Calculated properties

Within r2SCAN+DMFT at 600 K with a fixed double counting, paramagnetic, with an assumed rate for phonons, CrZn7 (Fm-3m, No. 225) (double counting: fixed, bands: r2scan, kelvin: 600) is found to have a resistivity at 600 K by DMFT of 87 μΩ cm.